Computed values

We ran HSE06 on r²SCAN geometries on an O atom (bonded to 1 In, 1 Ga and 1 Zn; 3.70 Å from the defect) at an O vacancy (charge +2; the missing O was bonded to 1 In, 1 Ga and 1 Zn; nearest metals Ga at 2.1 Å, In at 2.4 Å, Zn at 2.4 Å, Zn at 2.8 Å and In at 3.2 Å) in amorphous InGaZnO<sub>4</sub> with a low mass density of 5.24 g cm⁻³ (remark: such values missed their lab check; a learned potential made the glass) and found that its ¹⁷O quadrupolar coupling constant C_Q is 4.99 MHz.